orthorhombic KCuTiTeSe<sub>2</sub> (No. 63) | r2SCAN+rVV10 | DOS at E<sub>F</sub> 0.12 per eV per atom
monoclinic Co<sub>4</sub>GeN (No. 15) | DFT-r2SCAN | magnitude of C<sub>Q</sub>(N) 0.567 MHz | highest NQR transition frequency for N 0.510 MHz
tetragonal SrAg<sub>2</sub>SnSi (No. 107) | DFT-r2SCAN | spectral reflectance R(λ) at 450 nm 45 % | spectral reflectance R(λ) at 550 nm 42 % | spectral reflectance R(λ) at 633 nm 35 % | spectral reflectance R(λ) at 650 nm 34 %
monoclinic Rb<sub>3</sub>La<sub>2</sub>CeTe<sub>6</sub> (No. 12) | r2SCAN+rVV10 | formation enthalpy -1.72 eV/atom
tetragonal Hf<sub>5</sub>NbIn<sub>2</sub> (No. 139) | DFT-r2SCAN | formation enthalpy -0.11 eV/atom
CrTaO4 (Cmmm) | r2SCAN+U | second-order elastic constant C<sub>44</sub> 107 GPa | second-order elastic constant C<sub>55</sub> 142 GPa | second-order elastic constant C<sub>66</sub> 43.9 GPa
Pd5AgAu6 (Cmmm) | DFT-r2SCAN | Fermi-level density of states g(E<sub>F</sub>) in the presence of SOC 0.37 per eV per atom
Sc4GeAsS2 (P2/m) | DFT-r2SCAN | 3d-projected local density of states at the Fermi level per eV per scandium atom 0.38 | 4s-projected local density of states at the Fermi level per eV per germanium atom 0.001 | 4p-projected local density of states at the Fermi level per eV per germanium atom 0.097 | 4s-projected local density of states at the Fermi level per eV per arsenic atom 0.002 | 4p-projected local density of states at the Fermi level per eV per arsenic atom 0.060 | 3p-projected local density of states at the Fermi level per eV per sulfur atom 0.042
AgZnF5 (P-1) | DFT-r2SCAN | energy offset between the first and second valence bands 0.29 eV
monoclinic CsUOBr<sub>4</sub> (No. 12) | r2SCAN+rVV10 shifted to the HSE06 gap | threshold energy for direct absorption of 1 per micrometer 3.87 eV | calculated absorption onset energy minus bandgap 0.75 eV | threshold energy for direct absorption of 10 per micrometer 4.31 eV | coefficient of direct absorption for 589 nm light 0.00 per μm | ideal solar cell efficiency for a 0.5 μm thick absorber with direct absorption only 0.3 %
monoclinic EuBiO<sub>2</sub>I (No. 11) | DFT-r2SCAN | m<sub>e</sub>*[010] 0.62 m0 | electron mass 12° off the [10−1] direction 0.76 m0 | electron mass 9° off the [101] direction 3.9 m0
hexagonal YCoNi (No. 187) | DFT-r2SCAN | electric field gradient V<sub>zz</sub> at Ni -4.62 ×10²¹ V/m² | asymmetry parameter of the electric field gradient at Ni 0.27 | magnitude of C<sub>Q</sub>(Ni) 18.1 MHz | highest NQR transition frequency for Ni 9.16 MHz